Computed values

Q: What does r²SCAN give for NaUO$_{3}$Br (Cmcm) (NSP calculation)?
A: The compression modulus is 35 GPa.

Task: estimate the diffusion Monte Carlo on cohesion (with LDA's fixed nodes, against r²SCAN) result for cubic antiperovskite Mg$_{3}$SbN.
Answer: diffusion Monte Carlo correction to the cohesive energy -0.13 eV/atom

Q: What does r²SCAN+U give for NaSrTiOsO6 (C2/m)?
A: The volumetric mass density is 6.33 g/cm^3, the signed distance to the hull of all other phases (positive above) is 6 meV atom⁻¹ and the DOS(E$_{F}$) is 0.05 per eV per atom.

Task: estimate the r²SCAN result for CsCl-type LuIr.
Answer: G-modulus 51 GPa and elastic modulus (E) 139 GPa

Q: What does r²SCAN give for SrCdOsO$_{5}$ (C2/c)?
A: The V/N is 13.6 Å³ per atom.

Task: estimate the PBE result for HoAl$_{4}$ (Imma).
Answer: compression modulus 77 GPa

Task: estimate the r²SCAN+U result for K$_{2}$Cr$_{3}$SbO$_{8}$ (P-1).
Answer: V/N 14.1 Å³ per atom

Task: estimate the PBE result for ZnCoMn2F8 (Immm).
Answer: magnetic moment per atom 0.00 μ_B/atom